First-principles data

Q: What does HSE06 ΔSCF on r2SCAN+rVV10 geometries give for a C atom (in CHO2; bonded to H and 2 O) of the adsorbed product of the step OH* + HCOOH → O2CH* + H2O on hydroxylated (111)-oriented slab of bixbyite In2O3 with 3.4 bridged OH groups per nm² (coverage 0.56 per nm²) (remark: not checked against measurements; the product may have lower forms; less sure, as electrons probably drifted into a level that the hole pulls down)?
A: The C 1s core-level shift relative to C bonded to H and 2 O in gas-phase HCOOH is -2.63 eV.

Q: What does RPBE ΔSCF on r2SCAN+rVV10 geometries give for a C atom (bonded to 3 H and N; one of 8 alike) of intact adsorbed Zr(NMe2)4 on adsorbate-free Ir(111) (coverage 0.98 per nm²) (remark: not checked against measurements)?
A: The core-level C 1s binding-energy shift (relative to C bonded to 3 H and N in gaseous Zr(NMe2)4, a mean over 8 such atoms, after adding the adsorbate-free surface's work function) is -0.81 eV.

Task: estimate the r2SCAN ΔSCF on r2SCAN+rVV10 geometries result for a C atom (in C4H10InO3; bonded to 2 H, C and In) of the adsorbed product of the step O-InEt2* + O3 → O-InEt(OOOEt)* (earlier: InEt3 binds at O-H and loses Et as C2H6) on α-cristobalite SiO2(101) with 4.9 single silanols per nm² (coverage 0.61 per nm²) (remark: not checked against measurements; the product may have lower forms).
Answer: core-level C 1s binding-energy shift (relative to C bonded to 2 H, C and In in gaseous InEt3) 0.69 eV, initial-state part of the C 1s shift (relative to C bonded to 2 H, C and In in gaseous InEt3) 1.24 eV and final-state (screening) part of the C 1s shift (relative to C bonded to 2 H, C and In in gaseous InEt3) -0.55 eV

Q: What does PBEsol ΔSCF on r2SCAN+rVV10 geometries give for a C atom (in C6H18HfN3; bonded to 3 H and N; one of 6 alike) of the adsorbed product of the step O-H* + Hf(NMe2)4 → O-Hf(NMe2)3* + HNMe2 on amorphous HfO2 with 6.7 OH per nm² (coverage 0.84 per nm²) (remark: not checked against measurements; one small patch, and a learned potential made the glass; the product may have lower forms)?
A: The carbon 1s core-electron binding-energy shift relative to C bonded to 3 H and N in gaseous Hf(NMe2)4, averaged over 8 such atoms is -0.73 eV.

Q: What does PBEsol ΔSCF on r2SCAN+rVV10 geometries give for a C atom (bonded to 2 H, C and Si) of intact adsorbed Si(nPr)(OMe)3 on hydroxylated anatase TiO2(001) surface (4.7 terminal OH/nm²) (coverage 0.78 per nm²) (remark: not checked against measurements; the real surface's full reconstruction is left out)?
A: The core-level C 1s binding-energy shift (relative to C bonded to 2 H, C and Si in gaseous Si(nPr)(OMe)3) is -0.36 eV.

Q: What does PBEsol ΔSCF on r2SCAN+rVV10 geometries give for a C atom (bonded to 3 H and C; one of 3 alike) of intact adsorbed (3-aminopropyl)triethoxysilane on adsorbate-free Mo(110) (coverage 0.65 per nm²) (remark: not checked against measurements; the hole is probably overscreened in this small cell)?
A: The core-level C 1s binding-energy shift (relative to C bonded to 3 H and C in gaseous APTES, after adding the adsorbate-free surface's work function) is -0.02 eV.

Task: estimate the HSE06 ΔSCF on r2SCAN+rVV10 geometries result for a C atom (in CHO2; bonded to H and 2 O) of the adsorbed product of the step OH* + HCOOH → O2CH* + H2O on hydroxylated (0001) slab of hexagonal La2O3 (OH coverage: 10.0 nm⁻²) (coverage 0.83 per nm²) (remark: not checked against measurements; one of several forms of this termination; the surface is metastable, as it has a lower form; the product may have lower forms; a little less sure, as it converged slowly).
Answer: C 1s core-level shift relative to C bonded to H and 2 O in gas-phase HCOOH -3.07 eV

Task: estimate the RPBE ΔSCF on r2SCAN+rVV10 geometries result for a C atom (bonded to H, 2 C and Hf, and to W of the surface) of intact adsorbed HfCp(NMe2)3 on bare W(110) (coverage 0.88 per nm²) (remark: not checked against measurements; partly dissociated, with a bond stretched by over 18%).
Answer: core-level C 1s binding-energy shift (relative to C bonded to H, 2 C and Hf in gaseous HfCp(NMe2)3, after adding the adsorbate-free surface's work function) -1.16 eV